Simulation summary

AlGeTe3 in P-31m was studied in DFT (r2SCAN), where its net magnetic moment μ equals 0.00 μB per atom.

Mg5CdO6 in C2/m was studied in r2SCAN+rVV10, where its net magnetic moment μ equals 0.00 μB per atom.

Within DFT (r2SCAN), PdTeI in P4_2/mmc is found to have a net magnetic moment μ of 0.00 μB per atom.

Li4GaF7 in F-43m was studied in r2SCAN+rVV10, where its net magnetic moment μ equals 0.00 μB per atom.

Cd3Se2S in Cmc2_1 was studied in r2SCAN+rVV10, where its net magnetic moment μ equals 0.00 μB per atom.

titanium monoselenide in P6_3/mmc was studied in DFT (PBEsol), where its net magnetic moment μ equals 0.00 μB per atom.

Within DFT (r2SCAN), Y3Co4B4N3 in I4/mmm is found to have a net magnetic moment μ of 0.00 μB per atom.

AlSbTe in Pnma was studied in r2SCAN+rVV10, where its net magnetic moment μ equals 0.00 μB per atom.